Simulation summary

Fe3CoB4 (Cm) by DFT (PBEsol) (remark: doubtful: the cell and its end members may not have kept one structure) → alloy formation enthalpy from the Cmcm parent compounds FeB and CoB 14.97 meV atom⁻¹
Sr2Ca2MgIn3 (R3m) by PET-OMat-S (machine-learned potential) → Voigt–Reuss–Hill shear modulus 13.96 GPa, Young's modulus (Voigt–Reuss–Hill average) 36.05 GPa, highest phonon frequency at q = 0 for the cell used in the calculation 171.0 cm-1, alloy formation enthalpy from the R-3m parent compounds Sr4MgIn3 and Ca4MgIn3 7.390 meV atom⁻¹, νH 0.291, polycrystalline P-wave velocity 3.409 km s⁻¹